Calculated properties

## Ta₈Nb₂VMo [I4/mmm, no. 139]
SevenNet-0 (machine-learned potential) results
elastic modulus C44: 17.55 GPa
VRH Poisson's ratio: 0.447
longitudinal sound velocity v_l (polycrystalline): 4.132 km/s
polycrystalline transverse sound velocity: 1.275 km/s
θ_D from the mean sound velocity: 165.9 K

## YIn2AlN4 [P4/mmm]
SevenNet-l3i5 (machine-learned potential) results
elastic modulus C44: 97.81 GPa
VRH Poisson's ratio: 0.284
longitudinal sound velocity v_l (polycrystalline): 6.802 km/s
polycrystalline transverse sound velocity: 3.736 km/s
θ_D from the mean sound velocity: 531.2 K

## RhCoAl₂ [Fm3̄m, no. 225]
r2SCAN results
elastic modulus C44: 133.5 GPa
VRH Poisson's ratio: 0.273
longitudinal sound velocity v_l (polycrystalline): 6.955 km/s
polycrystalline transverse sound velocity: 3.889 km/s
θ_D from the mean sound velocity: 558.4 K

## Ta₂Mo₂AgCu₃ [P4mm, no. 99]
PET-OMat-S (machine-learned potential) results
elastic modulus C44: 52.56 GPa
VRH Poisson's ratio: 0.354

## YPdSn₂ [P4/nmm, no. 129]
PET-OMat-S (machine-learned potential) results
elastic modulus C44: 29.63 GPa
VRH Poisson's ratio: 0.282
longitudinal sound velocity v_l (polycrystalline): 3.671 km/s
polycrystalline transverse sound velocity: 2.024 km/s
θ_D from the mean sound velocity: 234.9 K

## MgCo₂Pb [P4/mmm, no. 123]
MACE-MPA-0 (machine-learned potential) results
elastic modulus C44: 65.07 GPa
VRH Poisson's ratio: 0.287
longitudinal sound velocity v_l (polycrystalline): 4.160 km/s
polycrystalline transverse sound velocity: 2.273 km/s
θ_D from the mean sound velocity: 303.6 K

## SrGeF₆ [R3̄m, no. 166]
PET-MAD-S 1.6 (machine-learned potential) results
elastic modulus C44: 27.59 GPa
VRH Poisson's ratio: 0.327
longitudinal sound velocity v_l (polycrystalline): 4.690 km/s
polycrystalline transverse sound velocity: 2.378 km/s
θ_D from the mean sound velocity: 342.8 K

## SrNiCuSi [R3m, no. 160]
SevenNet-l3i5 (machine-learned potential) results
elastic modulus C44: 15.75 GPa
VRH Poisson's ratio: 0.311
longitudinal sound velocity v_l (polycrystalline): 4.413 km/s
polycrystalline transverse sound velocity: 2.309 km/s
θ_D from the mean sound velocity: 287.9 K